Computed values

(001) rock-salt muriate of potash surface, 15.6 Å thick film by PBE → IP 6.2 eV [experiment: KCl (Fm-3m): ionisation energy 8.72 eV (photoelectric threshold)]
Ga2TeSe, sheet by LDA (remark: doubtful) → IP 5.1 eV
LiInO2 (I41/amd), (001) surface, 9.5 Å film by PBEsol → IP 5.3 eV
Cr3AlO4Cl4, sheet by PBEsol → IP 5.6 eV
GeP, sheet by revTPSS → IP 5.6 eV
sodium antimonide (NaSb) (P2_1/c, No. 14), (001) slab, 5.5 Å thick film by PBEsol → IP 3.7 eV
(110) ordered Sc0.6In0.4N surface (I4/mmm, No. 139), 4.5 Å thick film by PBEsol → IP 4.1 eV
Ga2Al3NP4 (Cm), (010) surface, 7.4 Å film by PBE → IP 5.6 eV
Ba3Sc2O6 (I4/mmm), (101) surface, 8.1 Å film by r2SCAN+rVV10 → IP 4.4 eV
indium gallium aluminum arsenide (InGaAlAs3) (P3m1, No. 156), (11-20) slab, 8.3 Å thick film by PBE → IP 5.1 eV
GeTe (germanium(II) telluride), (11-20) slab, thickness ≈ 8 Å, Pb substituted for the outermost Ge by PBE → IP 4.2 eV
WSeTe (P-3m1, No. 164), 2D form, 4L by LDA → IP 4.3 eV
boehmite (HAlO2) (Cmc2_1, No. 36), 2D form, 1 ML by PBE+D3(BJ) → IP 5.7 eV
(010) RbBSe3 surface (P2_1/c, No. 14), 6.1 Å thick film by PBEsol → IP 3.8 eV
Cd2SnO4 (dicadmium stannate) (Pbam, No. 55), (010) slab, 5.0 Å thick film by LDA → IP 6.0 eV
lithium strontium antimonide (LiSrSb) (Pnma, No. 62), (010) slab, 7.1 Å thick film by LDA → IP 3.5 eV